First-principles data

the reaction AlCl* → Al* + Cl* on Al/Rh-terminated RhAl(110) precovered with 7.9 P per nm², 1.01 nm² cell
functional: harmonic transition-state theory on rev-vdW-DF2
remark: this method missed its lab check on clean surfaces' barriers; the layer has a lower arrangement that the search missed; the barrier may be too high, as the path starts above the reactants' lowest state; the surface itself rearranges; counts from the reactant's rearranged layer; the top may be too high, as its layer is in a higher form than the reactant's; the search may have missed a lower arrangement of the layer
base-10 logarithm of the reactive sticking coefficient at 300 °C: -2.2

HfO₂/SiO₂/Si(001), Si atom (bonded to 4 O at 1.60 to 1.67 Å; 1.9 Å from the defect's centre; 0.8 Å into the amorphous SiO2 from the SiO2/HfO2 interface nearest the channel's upper face) at an O vacancy (charge +2; 0.5 Å into the amorphous SiO2 from the SiO2/HfO2 interface nearest the channel's upper face) in a stack
functional: hybrid DFT (HSE06)
remark: one small model of the interface; includes a wider rearrangement of the stack; the defect has rebonded away from its first site
ground-state IAO charge of Si: 1.76 e